First-principles data

formula	space group	system	method	remark	pair association energy (negative favors association) [eV]
orthorhombic ordered Mg1.75Cd0.25GeO4	C2221	middle pair	PBE0+SOC	doubtful: it includes the strain energy of another functional's geometry	-0.176
triclinic Na2ZrGe2SO6	P-1	middle pair	r²SCAN	-	-0.651